First-principles data

[r²SCAN on HSE06 geometries] bixbyite indium sesquioxide, F dopant on an O site complexed with F at an interstitial site, charge +1, spin 1/2, about C1 symmetry, nucleus: In with 5 O at 2.10 to 2.23 Å and 1 F at 2.16 Å, 2.23 Å from the atom with the most spin: quadrupolar coupling constant CQ of ¹¹⁵In = 230 MHz, Voronoi atomic spin population ρ = 0.001 electrons
[DD-PBE0 on HSE06 geometries] InGaZnO4 (indium gallium zinc oxide) (#10), In-site vacancy, Ga and Zn ordered in rows, charge 0, spin 1/2, on the In site with 6 O at a mean 2.19 Å, about C1 symmetry, nucleus: In with 6 O at 2.08 to 2.41 Å, 2.41 Å from the atom with the most spin (remark: the state is in doubt): quadrupolar coupling constant CQ of ¹¹⁵In = 233 MHz, Voronoi atomic spin population ρ = -0.001 electrons